MoReSe4 (No. 59), isolated sheet, layer number N = 1
functional: r2SCAN+D3(BJ)
mean distance to the nearest neighbour: 2.506 Å
height between the outermost atoms: 3.538 Å
lattice constant a: 3.233 Å
lattice constant b: 5.765 Å

Ruddlesden–Popper Sr3Ti2O7, substitutional phosphorus impurity at the oxygen site (site 1 of 3), site fraction 1/28
functional: hybrid DFT (HSE06)
substitution energy: 7.87 eV

Hf2SnGeO8 (No. 10), neutral hydrogen in an interstitial position, 24-atom simulation cell
functional: DFT (r2SCAN)
largest shift of a host atom: 0.204 Å

Pt (Fm-3m), (311) surface, 7.1 Å film
functional: HSE12s
remark: doubtful: it includes the strain energy of another functional's geometry
surface energy: 1.93 J/m2
expt.: Pt (Fm-3m): mean surface energy = 2.28 J/m² (at the melting point)